Calculated properties

crystal, system, theory, remark, result
Cl_i in a-In-Ga-O (In:Ga = 2:1), "per-site values, averaged", HSE06, a learned potential made the glass; not checked against measurements; a lower hop is often missed; one hop doesn't show how mobile it is; the sites that gave a value needn't be typical, lowest single-jump migration energy of Cl (charge -1) 1.28 eV
an O vacancy in amorphous In-Ga-Zn oxide (In:Ga:Zn = 10:1:1), mean over 4 sites with 2 In + 1 Zn around the O site, HSE06, a learned potential made the glass; not checked against measurements, lowest single-hop migration barrier of the vacancy in charge state +2 0.47 eV
interstitial O2 in an amorphous In–Ga–Zn oxide with atomic ratio In:Ga:Zn = 3:2:1, average over sites adjacent to voids, HISS, a learned potential made the glass; not checked against measurements; it may sooner change its charge at most sites; a lower hop is often missed; one hop doesn't show how mobile it is; the sites that gave a value needn't be typical, "lowest Em (single O2 hop, q = 0) 1.98 eV"
interstitial O2 in an amorphous In–Ga–Zn oxide with atomic ratio In:Ga:Zn = 1:4:1, average over sites adjacent to voids, r2SCAN, a learned potential made the glass; not checked against measurements; it may sooner change its charge at most sites; a lower hop is often missed; one hop doesn't show how mobile it is, "lowest Em (single O2 hop, q = 0) 2.14 eV"
an O vacancy holding one H in amorphous In-Ta oxide (In:Ta = 5:1), mean over sites, r2SCAN, a learned potential made the glass; not checked against measurements; in r2SCAN it would probably ionise first at some sites, "lowest single-jump barrier, M–H → M′–H, charge +1 1.17 eV; lowest saddle-point energy relative to the metal-bound H state for a single hop to a hydroxyl, q = +1 1.21 eV"
F_O in amorphous In-Ga oxide (In:Ga = 1:5), "per-site values, averaged", r2SCAN, a learned potential made the glass; not checked against measurements; a lower hop is often missed; one hop doesn't show how mobile it is, lowest single-jump migration energy of F (charge +1) 1.34 eV
vacant O site in amorphous In–Mg–Zn oxide (In:Mg:Zn = 3:1:2), "per-site values, averaged", HISS, a learned potential made the glass; not checked against measurements, lowest single-hop migration barrier of the vacancy in charge state +2 0.80 eV
substitutional fluorine impurity (F_O) in amorphous In-Ga-Zn-O of composition In:Ga:Zn = 1:2:1, "per-site values, averaged", DD-PBE0, a learned potential made the glass; not checked against measurements; a lower hop is often missed; one hop doesn't show how mobile it is, lowest single-jump migration energy of F (charge +1) 1.83 eV